Crystal, Symmetry, Case, observed, Theory, Remark, Result
AlB2P2As, C2, "(100) surface, 5.1 Å film", -, DFT-LDA, -, electron affinity (EA) 4.98 eV
monoclinic MgCd4Se2Te3, Cm, -, -, GGA-PBEsol, -, electron effective mass 0.08 mₑ
Zr2Ga, P63/mmc, "(10-10) surface, 4.2 Å film", -, GGA-PBEsol, -, WF 3.78 eV
monoclinic Ga6Al2N5P3, Cm, "neutral Cu interstitial, 32-atom cell, from the pure elements", -, HSE06 hybrid DFT, doubtful: it includes the strain energy of another functional's geometry, formation energy E_f 2.89 eV
Ca4Mg, I4/m, -, -, TM, doubtful: it includes the strain energy of another functional's geometry, E_f -0.01 eV atom⁻¹
fluorite-type SmH2(110), -, 9.6 Å film, -, MACE-MPA-0 (machine-learned potential), -, surface formation energy 1.04 J/m^2
orthorhombic ordered Sc0.6Ga0.4N(010), Immm, 6.7 Å film, -, HSE06 hybrid DFT, -, "calculated direct gap Eg,dir 1.984 eV"
Mg2GeO4, Fd-3m, "Pb substituting for Ge, 1 in 8", -, r2SCAN meta-GGA, -, substitution energy E_sub 3.23 eV
Ti2MoGa2, P4/mbm, "(101) surface, 12.1 Å film", -, HSE06 hybrid DFT, -, DOS within ~0.2 eV of EF 0.437 states/eV per atom
trigonal RaCd2P2(11-20), P-3m1, 4.4 Å film, -, BEEF-vdW, -, ionization energy 4.06 eV
monoclinic Lu2ScAlO6, C2/m, "Zr-on-Sc substitution, 1 in 4", -, r2SCAN meta-GGA, -, substitution energy E_sub 2.48 eV
tetragonal Au4Ag4Sn, I4/mmm, "neutral missing Ag atom, 27-atom cell", -, HISS, -, DOS within ~0.4 eV of EF 0.228 states/eV per atom
rhombohedral Ti2Ir3Sn2, R3m, -, -, optB88-vdW, -, DOS within ~0.2 eV of EF 1.074 states/eV per atom
orthorhombic YInO3(100), -, 8.7 Å film, -, HSE06 hybrid DFT, -, "calculated direct gap Eg,dir 3.283 eV"
trigonal Ag5Cu, P-3m1, -, -, DFT-LDA, doubtful: it includes the strain energy of another functional's geometry, E_f 0.06 eV atom⁻¹
tetragonal YC2, I4/mmm, -, "a = 3.66, c = 6.169 Å (tetragonal, CaC2 type)", GGA-PBEsol, -, a-axis length 3.622 Å; cell length c 6.154 Å
CdSn2Te3, I4/mmm, "Bi substituting for Sn, 1 in 10", -, HSE06 hybrid DFT, -, substitution energy E_sub 0.31 eV
hexagonal Co2PdNi(11-20), P-6m2, 6.4 Å film, -, EAM (force field), -, surface formation energy 1.93 J/m^2
hexagonal BaPd6Si4, P-6m2, "neutral antisite Si on the Pd sublattice (11-fold site), 33-atom cell", -, MS1, -, DOS within ~0.4 eV of EF 0.403 states/eV per atom
Sc3Cu, Immm, "neutral Cu interstitial, 36-atom cell", -, GGA-PBEsol, -, DOS within ~0.4 eV of EF 1.154 states/eV per atom
InSbSe3, -, 2D sheet, -, HISS, -, ionization energy 5.73 eV
monoclinic Na2MnZrSe4, P2/m, "neutral antisite Zr on the Mn sublattice, 32-atom cell", -, GGA-PBEsol, "not the ground state; doubtful: the moment doesn't fit the electron count, so bands are partly filled on this k-mesh", calculated E_gap (HOMO-LUMO) 0.000 eV
tetragonal ordered W0.75Mo0.25Si2, P4/mmm, "Ti-on-Mo substitution, 1 in 4", -, r2SCAN meta-GGA, -, DOS within ~0.4 eV of EF 0.161 states/eV per atom
hexagonal Ba3As2Sb, P-62m, -, -, r2SCAN meta-GGA, -, bulk modulus 34 GPa